Calculated properties

## polar orthorhombic (Pca21) Hf0.5Zr0.5O2 with La on 3.12% of the cation sites and F on 1.56% of the anion sites, stress-free, one quasi-random Zr16Hf15LaO63F cell
r2SCAN+rVV10 results
mean Bader charge of La: 2.17 e
mean Bader charge of Hf: 2.73 e
mean Bader charge of Zr: 2.69 e
mean Bader charge of O: -1.36 e
mean Bader charge of F: -0.81 e

## 4H-SiC, Ni interstitial, spin-polarized, total moment 2 μB at charge state +2 and 1 μB at charge state +1, not the lowest-energy structure but a metastable one at charge state +1
DFT-HSE06 results
mass-weighted displacement ΔQ between the charge states (+2/+1): 2.11 amu^½ Å
largest displacement of an atom between the charge states (+2/+1): 0.24 Å